formula	space group	case	method	remark	result
Cs<sub>4</sub>CrTe<sub>4</sub>	I-42m, no. 121	(110) surface, 21.2 Å thick film	PBEsol	-	IP 3.43 eV
Cr<sub>3</sub>Mn<sub>3</sub>Te<sub>8</sub>	R-3m, no. 166	Se substituting for Te (next to 3 Cr and 1 Mn), 1 of 16 replaced	PET-OMat-S (machine-learned potential)	-	substitution energy -0.44 eV
Al4AsSb3	P3m1	neutral Sb-on-As antisite, 72-atom cell, from the pure elements	r2SCAN+SOC	doubtful: it includes the strain energy of another functional's geometry	defect formation energy 0.45 eV
alpha-strontium metasilicate	C2/c, no. 15	K substituting for Sr (site 2 of 2), 1 of 6 replaced	r2SCAN+rVV10	-	substitution energy 5.80 eV
BaCaPb	P4/nmm, no. 129	(101) surface, 8.9 Å thick film	r2SCAN	-	γ<sub>surf</sub> 0.81 J/m^2
Sr3Y2Pt4	C2/m	-	PET-OMAD-S (machine-learned potential)	-	enthalpy of formation -0.76 eV/atom
Ba2Mg6Si3	P-62m	-	HSE06	doubtful: it includes the strain energy of another functional's geometry	enthalpy of formation -0.26 eV/atom
In<sub>2</sub>AsSb	P4/nmm, no. 129	Si substituting for As, 1 of 8 replaced	LDA	doubtful: it includes the strain energy of another functional's geometry	substitution energy 0.82 eV
Zr<sub>2</sub>PtNi<sub>2</sub>	P4/mbm, no. 127	-	PBEsol	-	lowest zone-center optical phonon frequency (negative if imaginary) 78.33 cm-1
Al<sub>4</sub>NAs<sub>3</sub>	C2, no. 5	neutral missing As atom (site 1 of 2), 48-site supercell, all Δμ = 0 relative to the elemental phases	PET-OMAD-S (machine-learned potential)	-	defect formation energy 1.57 eV
AlB2-type MgB2	P6/mmm	(10-11) surface, 8.5 Å film	rMS-RPBEl	-	density of electronic states g(E) within roughly 0.2 eV on either side of the Fermi level 0.242 states/eV per atom
TiPt<sub>2</sub>S<sub>3</sub>Se<sub>3</sub>	Cm, no. 8	neutral antisite Se on the Pt sublattice (next to 3 S and 3 Se), 27-site supercell, all Δμ = 0 relative to the elemental phases	HSE06+D3(BJ)	doubtful: it includes the strain energy of another functional's geometry	defect formation energy 2.00 eV
SrAg<sub>2</sub>Te<sub>2</sub>	C2/c, no. 15	(110) surface, 9.7 Å thick film	HISS	-	calculated bandgap energy 2.07 eV
La<sub>2</sub>Ir	P-3m1, no. 164	neutral H at an interstitial site, La-rich environment, 27 atoms per supercell	SCAN+rVV10	doubtful: it includes the strain energy of another functional's geometry	defect formation energy -0.63 eV
LaCr<sub>2</sub>Si<sub>2</sub>C	P4/mmm, no. 123	-	r2SCAN	-	calculated bandgap energy 0.00 eV
HfV<sub>2</sub>O<sub>6</sub>	C2/m, no. 12	-	HSE06	-	average volume per atom 13.6 A^3/atom
FeSeS	P2<sub>1</sub>/c, no. 14	(010) surface, 5.5 Å thick film	TASK	-	EA 4.09 eV
KHClI	Pm	neutral H vacancy, 32-atom cell	PBEsol	-	M<sub>tot</sub> per cell 1 μB; maximum local spin moment 0.387 μB
LaYAl2	P4/mmm	In substituting for Al, 1 in 16	LDA	doubtful: it includes the strain energy of another functional's geometry	substitution energy -0.26 eV
ScZrRuAg	P4mm, no. 99	neutral antisite Sc on the Zr sublattice, 32-atom simulation cell	HSE06	-	density of electronic states g(E) within roughly 0.4 eV on either side of the Fermi level 0.559 states/eV per atom
PbHfO<sub>3</sub> (lead hafnate)	R-3c, no. 167	-	TASK	-	optical transition energy (median) 8.069 eV
Sn<sub>3</sub>S<sub>4</sub>Se<sub>2</sub>	-	nanosheet	HSE06	-	EA 5.00 eV
BiAs<sub>3</sub>Se<sub>6</sub>	P2<sub>1</sub>/m, no. 11	P substituting for Se (site 2 of 6), 1 of 24 replaced	r2SCAN	-	calculated widest DOS gap near the Fermi level E<sub>F</sub> 0.771 eV; calculated E<sub>gap</sub> (HOMO-LUMO) 0.000 eV
NiAlS2	I-42d	-	r2SCAN+SOC	-	largest absolute orbital contribution to an atom's magnetic moment 0.113 μB